DFT results

formula, space group, theory, static dielectric constant, experiment
tetragonal barium hafnium oxide Ba3Hf2O7, #139, DFT-r2SCAN, 30.1, -
Ti3GeO8, P2/m, r2SCANh, 98.8, -
chekhovichite (Bi2Te2O5(TeO3)2), -, r2SCANh, 25.8, -
monoclinic Y4O4S3, #8, DFT-HSE06, 19.1, -
triclinic sodium titanium oxide Na4TiO4, #2, DFT-HSE06, 6.5, -
double perovskite NiMnSc2O6, -, "r2SCAN+U, with HSE06's ε∞", 20.2, -
cubic LaAlO3, -, r2SCANh, 30.9, "LaAlO3 (rhombohedral perovskite, R-3c): static permittivity = 23.4 (ceramic, 298 K, microwave frequency)"
SrGa2As2O7, R32, DFT-HSE06, 8.7, -
β-Mg2P2O7, #12, DFT-HSE06, 8.6, "Mg2P2O7 (α, P21/c): static permittivity = 6.1 (ceramic, at microwave frequency)"
zinc-blende BAs, -, DFT-r2SCAN, 9.4, -
BaZnO2, P3121, r2SCAN0, 12.5, -
monoclinic ordered Sr0.8Ca0.2O, #12, r2SCAN0, 15.6, -
tetragonal zinc indium tin phosphide ZnIn2SnP4, #121, DFT-r2SCAN, 12.8, -
tetragonal ordered MgSe0.8S0.2, #119, HSEsol, 6.6, -
monoclinic vanadium oxide V5O12, #14, "r2SCAN+U, with HSE06's ε∞", 31.0, -
tetragonal Hf2ZrGeO8, #121, PBE0, 22.5, -